transition-state theory on r2SCAN+rVV10 gives the reaction Hf(NMe2)4 → C8H23HfN4* + H* (by C-H scission; Hf(NMe2)4 = tetrakis(dimethylamido)hafnium) at a full inhibitor layer of aniline (bound by aniline → C6H6N* + ½ H2; 4.3 per nm²), less one molecule per cell, on NiAl (110), bare (0.92 nm² cell, gas at 10 Pa) (remark: not checked against measurements; with estimated vibrations) a log10 of the reaction probability per collision (250 °C) of -16.4. r2SCAN meta-GGA gives a Ga atom (bonded to 4 O; 2.78 Å from the defect) at an O vacancy holding one H (charge +1; as H on metal; the missing O was bonded to 2 In, 1 Ga and 1 Zn; nearest metals In at 2.0 Å, In at 2.2 Å, Zn at 2.5 Å, Ga at 2.8 Å and Zn at 3.6 Å) in a-In–Ga–Zn–O with cation ratio In:Ga:Zn = 5:1:3 (remark: not checked against measurements; a learned potential made the glass; the structure isn't a minimum in HSE06; without the cell's charged background, about 0.2 eV higher per unit of positive charge; with the core hole its sign may differ) an initial-state Ga 1s binding-energy shift (relative to its element's mean in the defect-free film) of 0.29 eV and an initial-state Ga 1s binding-energy shift (relative to the same atom without the defect) of 0.20 eV. transition-state theory on rev-vdW-DF2//r2SCAN+rVV10 gives the reaction [C2H3O2]* + Hf(NMe2)4 → NMe2* + [C2H3O2]Hf(NMe2)3* (Hf(NMe2)4 = tetrakis(dimethylamido)hafnium) at a full inhibitor layer of acetic acid (bound by AcOH + OH* → C2H3O2* + H2O; 4.5 per nm²), less one molecule per cell, on hydroxylated monoclinic ZrO2(-111) facet bearing 4.5 bridging OH groups per square nanometer (1.33 nm² cell, gas at 10 Pa) (remark: not checked against measurements; an unconfirmed saddle; in the adsorbed product the ligand only bridges to the surface; the product can fall back, so it assumes a further step that takes 1 s; with estimated vibrations) a log10 of the net rate per site in s⁻¹, ignoring competing reactions (150 °C) of -19.7, a log10 of the net rate per site in s⁻¹, ignoring competing reactions (250 °C) of -20.0 and a log10 of the net rate per site in s⁻¹, ignoring competing reactions (350 °C) of -20.2. transition-state theory on r2SCAN+rVV10 predicts that H2 adsorbed on methylated amorphous SiO2 (a model of SiOCH), with 2.8 Si-CH3 and 1.4 OH per nm², carrying the product of O-H* + Ru(PhEt)(Et-chd) → O-Ru(PhEt)(Et-chd·H)* (1.45 nm² cell) (remark: not checked against measurements; one patch of a glass that a learned potential made; the slab may have a lower form) has a log10 of the prefactor of molecular desorption in s⁻¹ (250 °C) of 11.7, a log10 of the rate constant of molecular desorption in s⁻¹ (150 °C) of 12.1, a log10 of the rate constant of molecular desorption in s⁻¹ (250 °C) of 12.1, a log10 of the rate constant of molecular desorption in s⁻¹ (350 °C) of 12.0 and a log10 of the rate constant of molecular desorption in s⁻¹ (450 °C) of 11.9. LAK on r2SCAN geometries gives an In atom (bonded to 6 O; to 5 O without the defect; 3.40 Å from the defect) at an O vacancy holding two H (charge 0; as two H on metals; the missing O was bonded to 1 In, 1 Ga and 2 Zn; nearest metals Ga at 1.9 Å, Zn at 2.1 Å, Zn at 2.1 Å, In at 2.4 Å and Zn at 3.3 Å) in a-In–Ga–Zn–O with cation ratio In:Ga:Zn = 2:1:3 (remark: such values missed their lab check, which had only other elements; a learned potential made the glass) a quadrupole coupling C_Q of ¹¹⁵In of 396 MHz. ωB97M-V//r2SCAN+rVV10 gives MgCp2 adsorbed on Si(100)-(2×1), with one Cl on each dimer atom (coverage 0.85 per nm², intact) (remark: not checked against measurements) an adsorption energy (negative if bound) of -0.55 eV. transition-state theory on optB88-vdW//r2SCAN+rVV10 gives the reaction O-H* + HfCl4 → O-HfCl3* + HCl at a full inhibitor layer of aniline (bound by aniline + OH* → C6H6N* + H2O; 3.9 per nm²), less one molecule per cell, on a-Ta2O5 with an OH site density of 4.7 sites/nm² (1.27 nm² cell, gas at 10 Pa) (remark: not checked against measurements; one patch of a glass that a learned potential made; the slab has a lower form; with estimated vibrations) a log10 of the net rate per site in s⁻¹, ignoring competing reactions (150 °C) of 2.9, a log10 of the net rate per site in s⁻¹, ignoring competing reactions (250 °C) of 2.4 and a log10 of the net rate per site in s⁻¹, ignoring competing reactions (350 °C) of 1.9. rev-vdW-DF2 predicts that the band of the bend of OH bonded to two Hf (mixed with the skeletal bend at OH bonded to two Hf; symmetric Hf-O stretch of OH bonded to two Hf; the 5th highest in wavenumber of 5 such; 2 modes per cell) at the reacting site before the step O-H* + O-HfCl3* → (O)2HfCl2* + HCl (earlier: HfCl4 binds at O-H and loses Cl as HCl) on hydroxylated monoclinic HfO2(-111), with 2.3 terminal OH and 2.3 bridging OH per nm² (1.3 nm² cell) (remark: not checked against measurements; less sure, as it couples to atoms that were held) has an infrared intensity (per cell, field normal to the surface) of 20 km/mol.